DFT results

formula	space group	system	functional	remark	result
K3CoRh2Se6	C2/m	-	r2SCAN shifted to the HSE06 gap	-	absorption coefficient at 589 nm from direct transitions 5.1 per μm
Fe3Rh3Pd2	Immm	-	r2SCAN with spin–orbit coupling	-	μ_orb of Pd (spins ∥ a) 0.046 μB
Sr2AuGa2	C2/m	197Au Mössbauer spectrum	r2SCAN meta-GGA	-	nuclear quadrupole splitting of Au 3.90 mm/s; main component Vzz of the EFG tensor at Au 36.2 ×10²¹ V/m²; asymmetry parameter of the electric field gradient at Au 0.31
VMoAs4	Cm	-	r2SCAN with spin–orbit coupling	-	MAE/V 0.0030 MJ/m³; MAE 0.0019 meV per magnetic atom
O0.6667Si0.3333 glass	-	I-for-O substitution, site average	HSE06 hybrid DFT	this method failed its lab check; a learned potential made the glass; HSE06 spreads holes too much in silica; only 1 of 6 sites gave a value	effective correlation energy U for charge state 0 -0.85 eV
Ba2BiSbSe5	Cmc21	-	r2SCAN+rVV10	-	main component Vzz of the EFG tensor at Bi -17.3 ×10²¹ V/m²; asymmetry parameter of the electric field gradient at Bi 0.19; modulus of the bismuth nuclear quadrupole coupling e²Qq/h 176 MHz; highest NQR transition frequency for Bi 29.3 MHz; main component Vzz of the EFG tensor at Sb -8.22 ×10²¹ V/m²; asymmetry parameter of the electric field gradient at Sb 0.08
EuCoP2O7	P-1	-	r2SCAN+U	-	TCW -5.4 K
Sr2MgPuO6	P21/c	-	r2SCAN+U	-	Pu spin moment magnitude (with SOC) 0.04 μB; net spin magnetic moment including spin–orbit interaction 0.00 μB per formula unit
Cr2RhIr	Pmm2	-	r2SCAN meta-GGA	-	Néel temperature 695 K; magnon bandwidth 338 meV
Sc2IrPtAl4	Amm2	193Ir Mössbauer spectrum	r2SCAN meta-GGA	-	nuclear quadrupole splitting of Ir -0.98 mm/s; main component Vzz of the EFG tensor at Ir -5.73 ×10²¹ V/m²; asymmetry parameter of the electric field gradient at Ir 0.83
Ba4PdN	C2/m	-	r2SCAN+rVV10	-	net spin moment 0.0 μ_B/atom
Ti3CoIr2	P4/mmm	193Ir Mössbauer spectrum	r2SCAN meta-GGA	-	nuclear quadrupole splitting of Ir -0.20 mm/s; main component Vzz of the EFG tensor at Ir -1.30 ×10²¹ V/m²; asymmetry parameter of the electric field gradient at Ir 0.00
LaIr4Zn8	I4/mmm	-	r2SCAN meta-GGA	-	modulus of the iridium nuclear quadrupole coupling e²Qq/h 578 MHz; highest NQR transition frequency for Ir 292 MHz
Co2AuZn3	Cmmm	197Au Mössbauer spectrum	r2SCAN meta-GGA	-	nuclear quadrupole splitting of Au 2.06 mm/s; main component Vzz of the EFG tensor at Au 19.3 ×10²¹ V/m²; asymmetry parameter of the electric field gradient at Au 0.20
Cr4Fe5	I4/mmm	-	r2SCAN meta-GGA	-	E_hull 182 meV atom⁻¹; density 7.52 g/cm³
zinc-blende GeSi	-	S-for-Ge substitution	HSE06 hybrid DFT	further charges may be stable	transition level ε(2+/+) measured from the VBM 0.33 eV; transition level ε(2+/+) measured down from the CBM 0.77 eV; transition level ε(+/0) measured from the VBM 0.76 eV; transition level ε(+/0) measured down from the CBM 0.34 eV